Task: estimate the HSE result for a neutral vacancy on the vanadium sublattice (site 2 of 4) in monoclinic V8NbHf3 (Cm) (36-atom cell, from the pure elements) (remark: doubtful: it includes the strain energy of another functional's geometry).
Answer: E_form 1.35 eV